Calculated properties

With transition-state theory on r2SCAN+rVV10, we obtain for tetrakis(dimethylamido)hafnium adsorbed on a full inhibitor layer of acetone (bound by acetone → C3H5O* + ½ H2; 4.7 per nm²), less one molecule per cell, on clean (110) surface of tungsten (lateral cell area 1.48 nm², under 10 Pa of gas) (remark: not checked against measurements; with estimated vibrations) a log10 of the equilibrium fractional coverage by the intact molecule, ignoring reactions (250 °C) of -6.9.
With transition-state theory on optB88-vdW//r2SCAN+rVV10, we obtain for tris(acetylacetonato)rhodium adsorbed on clean (0001) surface of ruthenium (lateral cell area 1.57 nm², under 10 Pa of gas) (remark: not checked against measurements; crowded by its periodic images; the adsorbed molecule has a nearly broken bond) a log10 of the equilibrium fractional coverage by the intact molecule, ignoring reactions (250 °C) of 0.0.
Calculations on tris(acetylacetonato)ruthenium adsorbed on amorphous HfO2 with 6.7 OH per 100 Å² of surface (lateral cell area 2.39 nm², under 10 Pa of gas) with transition-state theory on optB88-vdW//r2SCAN+rVV10 (remark: not checked against measurements; one patch of a glass that a learned potential made) yield a log10 of the equilibrium fractional coverage by the intact molecule, ignoring reactions (250 °C) of -1.6.
With transition-state theory on rev-vdW-DF2//r2SCAN+rVV10, we obtain for tricarbonyl(2,3-dimethylbutadiene)ruthenium adsorbed on Si(100)-2×1 fully covered by H–Si–Si–NH2 dimers with the same orientation along the row (lateral cell area 1.18 nm², under 10 Pa of gas) (remark: not checked against measurements) a log10 of the equilibrium fractional coverage by the intact molecule, ignoring reactions (250 °C) of -9.4.
Calculations on MoCl5 adsorbed on a full inhibitor layer of (dimethylamino)trimethylsilane (bound by SiMe3(NMe2) + H* → SiC3H9* + C2H7N; 2.5 per nm²), less one molecule per cell, on α-cristobalite SiO2(101) surface with a single-silanol density of 4.9 nm⁻² (lateral cell area 1.63 nm², under 10 Pa of gas) with transition-state theory on r2SCAN+rVV10 (remark: not checked against measurements; with estimated vibrations) yield a log10 of the equilibrium fractional coverage by the intact molecule, ignoring reactions (400 °C) of -7.8.
With transition-state theory on rev-vdW-DF2//r2SCAN+rVV10, we obtain for (cyclopentadienyl)trimethoxohafnium adsorbed on a full inhibitor layer of acetic acid (bound by AcOH → C2H3O2* + ½ H2; 6.7 per nm²) on clean (111) surface of copper (lateral cell area 1.48 nm², under 10 Pa of gas) (remark: not checked against measurements; with estimated vibrations) a log10 of the equilibrium fractional coverage by the intact molecule, ignoring reactions (250 °C) of -11.7.
With transition-state theory on r2SCAN+rVV10, we obtain for H2 adsorbed on a full inhibitor layer of trichloro(propyl)silane (bound by Si(nPr)Cl3 → SiC3H7Cl2* + Cl*; 1.7 per nm²) on bare TiN(100) (1.78 nm² cell, gas at 10 Pa) (remark: this method missed its lab check on layers' densities and losses) a log10 of the equilibrium fractional coverage by the intact molecule, ignoring reactions (250 °C) of -7.4.
Calculations on MoCl5 adsorbed on a full inhibitor layer of benzoic acid (bound by PhCOOH → C7H5O2* + ½ H2; 2.0 per nm²), less one molecule per cell, on bare Mo(110) (1.54 nm² cell, gas at 10 Pa) with transition-state theory on optB88-vdW//r2SCAN+rVV10 (remark: not checked against measurements; the adsorbed precursor has a lower state, perhaps behind a barrier; with estimated vibrations) yield a log10 of the equilibrium fractional coverage by the intact molecule, ignoring reactions (400 °C) of 0.0.
Calculations on bis(ethylbenzene)molybdenum adsorbed on amorphous Si3N4 with 4.3 F and 4.3 NH per nm² (1.16 nm² cell, gas at 10 Pa) with transition-state theory on optB88-vdW//r2SCAN+rVV10 (remark: not checked against measurements; a structure isn't fully relaxed; crowded by its periodic images; one patch of a glass that a learned potential made; the slab has a lower form) yield a log10 of the equilibrium fractional coverage by the intact molecule, ignoring reactions (250 °C) of -3.3.
Calculations on H2O adsorbed on a full inhibitor layer of butylphosphonic acid (bound by BuPO3H2 + OH* → PC4H10O3* + H2O; 5.4 per nm²) on amorphous Al2O3 with 7.2 OH per 100 Å² of surface (lateral cell area 1.11 nm², under 10 Pa of gas) with transition-state theory on HSE06-D3(BJ)//r2SCAN+rVV10 (remark: r2SCAN+rVV10 missed its lab check on layers' densities and losses; one patch of a glass that a learned potential made; the reference surface relaxed to a lower form; the slab has a lower form) yield a log10 of the equilibrium fractional coverage by the intact molecule, ignoring reactions (250 °C) of -8.9.